At the TM level, Mg3Se5Zn2 (I-4m2) (+3% uniaxial strain along [110]) shows a volume of 24.6 Å³/atom.